* alpha-quartz SiO2 [P3221, #154], phosphorus-for-silicon substitution adjacent to a fluorine-for-oxygen substitution, charge -1, spin 1/2, about C1 symmetry, nucleus: O with 2 Si at 1.59 to 1.71 Å, 2.98 Å from the atom with the most spin: r²SCAN on HSE06 geometries (remark: this charge is never the stable one) ¹⁷O nuclear quadrupole coupling e²Qq/h -5.45 MHz, net unpaired spin inside the atomic Voronoi polyhedron 0.026 electrons
* a 3-atom Rh cluster on bare TiC(100), unreacted with the surface: RPBE (remark: the same calculation in r2SCAN+rVV10 missed its lab check; rests on an intact structure that is metastable against reacting with the surface) energy of the heaped or upright form less the flat-lying form 1.67 eV
* a-In-Ga-Zn-O (In:Ga:Zn = 3:1:2) containing an O_i defect, at a site where it rests at charge 0 as a peroxide ion, with O bonded to Ga at 1.95 Å, Zn at 2.38 Å, and O bonded to Zn at 1.98 Å, In at 2.40 Å, In at 2.50 Å, Fermi level at the conduction band minimum, against ½O2: HISS (remark: a learned potential made the glass; not checked against measurements, and a related check on crystals missed; one site in one model; includes a lasting rearrangement of the glass) E_f (q = -2) -1.61 eV
* gas-phase dissociative electron attachment e⁻ + TiCp2Cl2 → TiCpCl2 + Cp⁻: PBE0-D3(BJ)//ωB97X-D3(BJ) (remark: not checked against measurements) E_th (thermochemical, 0 K) 0.51 eV
* wurtzite GaN [P63mc], interstitial O, net spin 1 μB at charge +1 and 0 μB at charge 0: r2SCAN meta-GGA (remark: the same atoms are lower as another defect; from an extrapolated curve; such values missed their lab check) ΔE_rel at q = +1, initial geometry q = 0 1.08 eV, Huang–Rhys factor on the q = +1 potential energy surface, starting from the q = 0 structure 35
* H adsorbed on clean Al(110), coverage 8.9 nm⁻², removal of one surface atom as AlH(g), surface unit cell of 0.90 nm²: RPBE//r²SCAN+rVV10 (remark: not checked against measurements; a rebuilt layer, which a real surface needn't reach; an upper bound) lowest-energy removal cost among the sites examined, any ligands taken off the surface 2.42 eV
* gas-phase reaction TiCpCl3 → TiCl3 + Cp: rev-vdW-DF2//PBE0-D3(BJ) (remark: not checked against measurements) Δ_rH(298 K) 331.6 kJ mol⁻¹
* alpha-Al2O3, missing oxygen atom adjacent to a germanium-for-aluminum substitution, charge 0, spin 1/2, about C1 symmetry, nucleus: Al with 5 O at 1.82 to 1.98 Å, 3.18 Å from the atom with the most spin: r²SCAN on HSE06 geometries (remark: the isotropic part lacks core polarization) isotropic ²⁷Al HFCC 108 MHz, axial hyperfine coupling constant b of ²⁷Al with A∥ = a + 2b 8.74 MHz
* pristine rhodium (111) substrate, surface Rh atom (bonded to 9 Rh, and to C of the adsorbate; 0.1 Å above the adsorbate-free surface's top heavy atom; one of 3 alike) beside intact adsorbed CF, surface concentration Γ = 1.01 nm⁻²: RPBE ΔSCF on r²SCAN+rVV10 geometries (remark: its lab check passed, but had no case like this) binding energy E_b of the rhodium 3d5/2 level with respect to the Fermi energy after calibration to one experimental line 307.06 eV, Rh 3d5/2 core-level shift with respect to the substrate line -0.16 eV
* the gas-phase dissociative electron attachment e⁻ + InFI → InI + F⁻: PBE0-D3(BJ)//ωB97X-D3(BJ) (remark: not checked against measurements) E_th (thermochemical, 0 K) -0.38 eV
* CaF2 [Fm-3m, #225], phosphorus-for-calcium substitution: HSE06 hybrid DFT ZPL position for hole capture by a center of charge 0 5.77 eV, relaxation energy for hole capture in charge state 0 2.91 eV, mean phonon energy E_ph for capture of a hole by the 0 charge state 38 meV, Huang–Rhys factor S (lower bound, hole capture, q = 0) 77.0, classical hole capture barrier (q = 0) 0.70 eV, luminescence peak if a centre of charge 0 captures a hole radiatively 2.86 eV
* the gas-phase dissociative electron attachment e⁻ + SnOF2 → SnOF + F⁻: r²SCAN-D4//ωB97X-D3(BJ) (remark: not checked against measurements) E_th (thermochemical, 0 K) 0.44 eV